According to HISS, PbLi2GeCl6 (space group R3, #146) (remark: without LO-TO splitting) has a maximum zone-center phonon frequency (no LO-TO splitting) of 310 cm⁻¹.

At the r2SCAN meta-GGA level, Al3CuLa2 (space group Cm, #8) shows an electronic DOS in a window of about ±0.2 eV centered on the Fermi energy of 0.410 states/eV per atom, a ħω_p (directional average) of 1.852 eV and a direction-averaged ρλ of 52.89 10⁻¹⁶ Ω m².

At the r2SCAN+SOC level, tungsten digermanide (space group I4/mmm, #139) (+0.75% uniaxial strain along [100]) shows a volume of 15.1 Å3/atom.

At the HSE06 hybrid DFT level, Cu2SrTe2 (space group I4/mmm, #139) (-1.2% uniaxial strain along [100]) shows a lowest zone-centre optic mode frequency (negative when imaginary) of 48.66 cm⁻¹.

According to PBEsol+DMFT, CdCuOS (space group P4/nmm) has a maximum PM-phase persistent d-shell moment of 0.729 Bohr magnetons and a largest equal-time local magnetic moment of any d shell of 0.880 Bohr magnetons.

At the PET-OMat-S (machine-learned potential) level, GaNiPtHf (space group F-43m, #216) (remark: doubtful: the cell is unstable against strain in DFT) shows an elastic stiffness coefficient c11 of 165.9 GPa, an elastic stiffness coefficient c12 of 171.9 GPa and an elastic stiffness coefficient c44 of -98.60 GPa.

According to BLYP, Zn3Cu2Y (space group P6/mmm, #191) has a volume of 16.3 Å3/atom.

According to SOGGA, Al8Ta3Y (space group R3m, #160) has an enthalpy of formation of -0.23 eV/atom.